Computed values

With r²SCAN+rVV10, we obtain for a T-phase (P42/nmc) HfO2 (110) film with 6 layers of metal ions and vacuum on both sides (indexed on a 3.6 × 3.6 × 5.2 Å cell, with 1 NH3 taken up on each face per 26 Å² cell) (remark: not checked against measurements; the film left that phase as it relaxed, and what it became depends on the search; sensitive to the arrangement of H) an absolute electrostatic potential energy difference between the vacuum regions on either side of the slab of 0.00 eV.
Calculations on a Pca2_1 ZrO2 (100) slab in vacuum (6 cation layers) (polar axis c, with 1 HCl taken up on each face per 26 Å² cell) with r²SCAN+rVV10 (remark: not checked against measurements; sensitive to the arrangement of H) yield an absolute electrostatic potential energy difference between the vacuum regions on either side of the slab of 0.00 eV and a ΔIP vs. bare film (bulk VBM reference, mean of both surfaces) of 0.66 eV.